[PET-OMat-S (machine-learned potential)] Al6As5Sb (space group #25), Ge-on-Al substitution (site 1 of 4), sublattice concentration 1/12: substitution energy E_sub = 1.25 eV